Task: estimate the PBEsol result for RbGaSbH [P3m1].
Answer: lowest optical phonon frequency at Γ (imaginary shown as negative) 72.19 cm⁻¹

Q: What does PBEsol give for a neutral Sr antisite on the Ca site (SrCa) in orthorhombic SrCa<sub>2</sub>Ir [#63] (24-atom supercell, referenced to the pure elements)?
A: The energy of formation is 0.28 eV.